{"formula": "gaseous InEt2⁺", "case": "singlet, cation of: diethylindium", "xc": "ωB97X-D3(BJ)", "In partial atomic charge (Hirshfeld) [e]": 0.89, "net charge on each ethyl moiety from Hirshfeld population analysis [e]": 0.05}
{"formula": "gaseous InMe(vinyl)", "case": "name: methyl(vinyl)indium", "xc": "ωB97X-D3(BJ)", "In partial atomic charge (Hirshfeld) [e]": 0.40, "q_Hirshfeld(CH₃) [e]": -0.19, "Hirshfeld partial charge on the CH=CH2 group [e]": -0.21, "Hirshfeld atomic spin population of indium": 0.71, "CH3 spin population (Hirshfeld)": 0.15, "Hirshfeld spin population on the ethenyl ligand": 0.14}
{"formula": "gaseous In(SH)3⁺", "case": "doublet, cation of: tris(sulfanyl)indium", "xc": "ωB97X-D3(BJ)", "In partial atomic charge (Hirshfeld) [e]": 0.68, "least positive Hirshfeld charge on one sulfanyl ligand [e]": 0.04, "most positive Hirshfeld charge on one sulfanyl ligand [e]": 0.14, "Hirshfeld atomic spin population of indium": 0.01, "lowest Hirshfeld spin population on one sulfanyl ligand": -0.01, "highest Hirshfeld spin population on one sulfanyl ligand": 0.49}
{"formula": "gaseous InCl(NMe3)", "case": "name: chloro(trimethylamine)indium", "xc": "ωB97X-D3(BJ)", "In partial atomic charge (Hirshfeld) [e]": 0.22, "Cl partial atomic charge (Hirshfeld) [e]": -0.39, "Hirshfeld charge on the trimethylamine ligand [e]": 0.17}
{"formula": "gaseous InBr3(C2H4)", "case": "name: tribromo(ethylene)indium", "xc": "ωB97X-D3(BJ)", "In partial atomic charge (Hirshfeld) [e]": 0.49, "Hirshfeld (stockholder) charge of each Br atom [e]": -0.22, "ethylene ligand charge (Hirshfeld) [e]": 0.17}
{"formula": "gaseous InH2(PH3)⁺", "case": "singlet, cation of: dihydrido(phosphine)indium", "xc": "ωB97X-D3(BJ)", "In partial atomic charge (Hirshfeld) [e]": 0.70, "Hirshfeld atomic charge of each terminal H bound to the In centre [e]": -0.07, "phosphine ligand charge (Hirshfeld) [e]": 0.43}
{"formula": "gaseous InMe2(NMe2)⁻", "case": "doublet, anion of: (dimethylamido)dimethylindium", "xc": "ωB97X-D3(BJ)", "In partial atomic charge (Hirshfeld) [e]": 0.16, "sum of Hirshfeld atomic charges within each CH3 ligand [e]": -0.34, "partial charge of the N(CH₃)₂ ligand by Hirshfeld partitioning [e]": -0.47, "Hirshfeld atomic spin population of indium": 0.70, "Hirshfeld spin density on each methyl ligand": 0.1, "Hirshfeld spin population on the dimethylamido ligand": 0.10}
{"formula": "gaseous InO", "case": "name: indium monoxide", "xc": "ωB97X-D3(BJ)", "In partial atomic charge (Hirshfeld) [e]": 0.38, "O partial atomic charge (Hirshfeld) [e]": -0.38, "Hirshfeld atomic spin population of indium": 0.03, "Hirshfeld atomic spin population of oxygen": 0.97}